According to DFT-PBEsol, the (11-20) surface of alpha-LiAlO2 [R-3m] (4.2 Å film) has an electron affinity of 2.83 eV.
According to DFT (LDA), the (11$\bar{2}$0) face of scandium copper aluminum oxide ScCu$_2$AlO$_4$ [P$\bar{3}$m1] (t$_{film}$ = 7.5 Å) has a mean nearest-neighbor separation of 1.838 Å, a slab thickness between the outermost nuclei of 6.193 Å and a minimum nearest-neighbour distance of 1.770 Å.
At the DFT-PBEsol level, Zr$_2$CN [P4/mmm] shows a mean atomic volume of 12.3 Å^3/atom.
At the DFT-HSE06 level, rutile HfO$_2$(001) [P4$_2$/mnm] (t$_{film}$ = 8.0 Å) shows an E$_{vac}$ − E$_{VBM}$ of 6.27 eV.
At the SCAN level, ordered CsPbI$_{2.5}$Br$_{0.5}$ [I4/mmm] (remark: doubtful: the cell and its end members may not have kept one structure) shows a ΔH$_{mix}$ relative to CsPbBr$_3$ (Pm$\bar{3}$m) and CsPbI$_3$ (Pm$\bar{3}$m) of 3.379 meV/atom.
According to HSE03, neutral P on the As site (site 4 of 8) in InGa$_3$Al$_2$P$_2$As$_4$ [P1] (calculated in a cell of 24 atoms) has a computed widest band gap in the vicinity of the Fermi level of 1.754 eV and a computed E$_{gap}$ (HOMO-LUMO) of 1.754 eV.
According to PET-MAD-S 1.6 (machine-learned potential), SnSi$_2$CGe$_2$ [Cm] has a modulus of rigidity (Hill average) of 52.31 GPa, a VRH Young's modulus of 131.9 GPa, a ν$_{VRH}$ of 0.261, an empirically estimated Vickers hardness of 7.898 GPa, a v$_L$ (polycrystal) of 5.742 km s⁻¹ and a S-wave velocity of the polycrystalline material of 3.264 km s⁻¹.
According to DFT-PBEsol, the (11-20) surface of AuAg [R-3m] (8.6 Å film) has a mean nearest-neighbor separation of 2.793 Å, a slab thickness between the outermost nuclei of 7.135 Å and a minimum nearest-neighbour distance of 2.767 Å.